DFT results

quartz-type GeO2, -3% uniaxial deformation along [0001] by GGA-PBEsol → strain energy Es 3.621 meV/atom, longitudinal stress in uniaxial tension (+) or compression (−) -2.814 GPa